Calculated properties

w-AlN, Zr_Al–Y_Al complex, minimum-energy configuration at every charge state; DFT-HSE06 (remark: not checked against measurements); relaxation volume (charge 0): 21.5 Å³; slope of the formation energy with tensile biaxial strain in the (001) plane (charge 0): -589 meV/%; slope of the formation energy with tensile strain under uniaxial stress along [100] (charge 0, minimum over orientations): -230 meV/%; slope of the formation energy with tensile strain under uniaxial stress along [100] (charge 0, maximum over orientations): -199 meV/%
Co/Si-terminated CoSi(100) with one Co atom 0.9 Å below the surface replaced by Nb; BEEF-vdW on rescaled rev-vdW-DF2 geometries (remark: the same calculation in rev-vdW-DF2 missed its lab check on pure metals; the clean slab may be magnetic); substitution energy (Nb taken from solid Nb, Co returned to ferromagnetic solid Co): 0.85 eV
a-InGaZnO (In:Ga:Zn = 2:1:3), Ga atom (neighbours O at 1.81, 1.82, 1.83 and 2.00 Å; nearest metal In at 2.96 Å; 2.51 Å from the defect) at interstitial H (charge +1; as a hydroxyl; nearest metals Zn at 2.3 Å, Ga at 2.5 Å, Ga at 2.6 Å, In at 2.6 Å and In at 2.9 Å); LAK on r2SCAN geometries (remark: such values missed their lab check; a learned potential made the glass); quadrupole coupling C_Q of ⁷¹Ga: 27.4 MHz; field-gradient asymmetry η: 0.26
gaseous ZnEt(CF3), name: ethyl(trifluoromethyl)zinc; G0W0@ωB97X-D3(BJ)//ωB97X-D3(BJ) (remark: not checked against measurements); binding energy of occupied level 14 (counted from the highest, with levels of like energy grouped): 20.5 eV; binding energy of occupied level 15 (counted from the highest, with levels of like energy grouped): 22.7 eV; binding energy of occupied level 16 (counted from the highest, with levels of like energy grouped): 24.2 eV; binding energy of occupied level 17 (counted from the highest, with levels of like energy grouped): 37.3 eV; binding energy of occupied level 18 (counted from the highest, with levels of like energy grouped): 39.6 eV
alpha-quartz SiO2, Cu_i–Ge_Si complex, charge +2, spin 1/2, about C1 symmetry, nucleus: O with 1 Si at 1.68 Å, 1 Ge at 1.78 Å and 1 Cu at 2.16 Å, 2.16 Å from the atom with the most spin; r2SCAN on HSE06 geometries; net spin on the atom (in its Voronoi cell): 0.051 electrons
thermal ALD of NiSi2 on Si-terminated NiSi2(111) from Ni(EtCp)2, then SiHCl3, then H2, doses: 10 Pa for 2 s then 100 Pa for 10 s then 100 Pa for 10 s, with 5 s purges; a mean-field microkinetic model on rev-vdW-DF2 (worse than guessing on published processes) (remark: this model missed its lab check; growth from the precursor alone may be false; the model has no sink for the precursor's carbon, so any that stays limits growth; saturation is unsure, as dense layers rebuild the surface; unlimited, CVD-like growth from an endless supply of gas, off the film's composition); net Ni growth per cycle (200 °C): 2.0 atoms/nm²; net Si growth per cycle (200 °C): 0.00 atoms/nm²; net Ni growth per cycle (400 °C): 740 atoms/nm²; net Si growth per cycle (400 °C): 1.8 atoms/nm²
amorphous Ru80P20 with one added Mg atom, largest interstitial voids as initial sites, relaxed, arithmetic mean over sites; PBEsol on r2SCAN geometries (remark: not checked against measurements; a learned potential made the glass; other atoms move most in some hops; some hops end in hardly any well); solution energy at the easiest hop's saddle (against bulk Mg): 1.94 eV
SiH2I on Si-terminated IrSi(011) (cell axes b < a < c) pre-covered with 7.6 Si/nm², lateral cell area: 1.57 nm²; rev-vdW-DF2; shortest bond from adsorbate Si to surface Si: 2.33 Å; Si-H bond length within the adsorbate: 1.49 Å; Si-I bond length within the adsorbate: 2.51 Å
amorphous indium-zinc oxide (1:1 In:Zn), O atom (bonded to 4 Zn; 3.64 Å from the defect) at interstitial H (charge +1; as a hydroxyl; nearest metals Zn at 2.5 Å, Zn at 2.5 Å, In at 2.6 Å, Zn at 2.9 Å and Zn at 2.9 Å); LAK on r2SCAN geometries (remark: such values missed their lab check; a learned potential made the glass); quadrupole coupling C_Q of ¹⁷O: 2.18 MHz
gaseous Sn(SH)2, name: bis(sulfanyl)tin; binary-encounter-Bethe (BEB) theory on G0W0 levels//ωB97X-D3(BJ) (remark: not checked against measurements); electron energy at the peak of the ionization cross section: 55 eV
monoclinic HfO2, V_O–S_O complex, charge +1, spin 1/2, on the O site with 3 Hf at a mean 2.08 Å and the O site with 3 Hf at a mean 2.08 Å, about C1 symmetry, nucleus: Hf with 6 O at 2.03 to 2.24 Å and 1 S at 3.24 Å, 3.43 Å from the atom with the most spin; DFT-HSE06 (remark: hardly checked against measurements for such a metal; the orbital term is left out, and may be large; the isotropic part lacks core polarization); principal ¹⁷⁷Hf hyperfine value (smallest in size): 113 MHz; principal ¹⁷⁷Hf hyperfine value (middle in size): 118 MHz; principal ¹⁷⁷Hf hyperfine value (largest in size): 144 MHz
ordered Mg0.75Cd0.25Te in P-43m, Pb_Mg, alloy with ordered site occupancies; r2SCAN+rVV10 with HSE06 band edges (remark: a further charge may be stable; a charge may not be stable); highest stable charge: 2 e